DFT results

formula & symmetry & functional & remark & excess enthalpy over a mechanical mixture of Fm-3m NaCl and Fm-3m NaF [meV atom⁻¹] \\
\hline
Na$_{4}$ClF$_{3}$ & Pm-3m, no. 221 & PBE & doubtful: the cell and its end members may not have kept one structure & 112.6 \\